amorphous InGaZnO4 quenched at 3 K/ps, O atom (bonded to 2 In and 1 Ga; to 1 In, 1 Ga and 1 Zn without the defect; 2.98 Å from the defect) at an O vacancy holding one H (charge +1; as H on metal; the missing O was bonded to 2 In and 1 Zn; nearest metals Zn at 2.1 Å, In at 2.1 Å, In at 2.1 Å, Ga at 3.0 Å and Zn at 3.5 Å) by LAK on r²SCAN geometries (remark: such values missed their lab check; a learned potential made the glass) -> ¹⁷O quadrupolar coupling constant C_Q 5.07 MHz